Within r2SCAN+rVV10, initially clean amorphous HfO2 with 0.8 O atoms per nm² each replaced by 2 Cl (1.20 nm² slab cell) (remark: one patch of a glass that a learned potential made) is found to have a mean Bader charge before modification of surface Hf bonded to 1 Cl of the added atoms of 2.68 e, an average Bader charge on surface Hf atoms with 1 added Cl, after surface modification of 2.68 e, a mean Hf–O back-bond length before modification, for back bonds that stay intact, surface Hf bonded to 1 of the added Cl of 2.149 Å and a mean Hf–O back-bond length after modification, intact back bonds of surface Hf bonded to 1 added Cl of 2.118 Å.